Crystal, Case, Functional, Remark, Isotropic static electronic polarizability [Å3]
gaseous Mn(iPr-amd)2, "name: bis(N,N'-diisopropylacetamidinato)manganese", ωB97M-V without VV10//ωB97X-D3(BJ), not checked against measurements, 38.5
gaseous TiCl3(dmp), name: trichloro(3-dimethylaminopropyl)titanium, ωB97M-V without VV10//ωB97X-D3(BJ), not checked against measurements, 22.1
gaseous Y(OH)(OiPr)2, name: hydroxodiisopropoxoyttrium, ωB97M-V without VV10//ωB97X-D3(BJ), not checked against measurements, 18.9
gaseous W(O)Et4, name: tetraethyloxotungsten, ωB97M-V without VV10//ωB97X-D3(BJ), not checked against measurements, 22.6
gaseous Mg(NEtMe)2, name: bis(ethylmethylamido)magnesium, ωB97M-V without VV10//ωB97X-D3(BJ), not checked against measurements, 17.9
gaseous Cr(CO)5(NH3), name: amminepentacarbonylchromium, ωB97M-V without VV10//ωB97X-D3(BJ), not checked against measurements, 18.2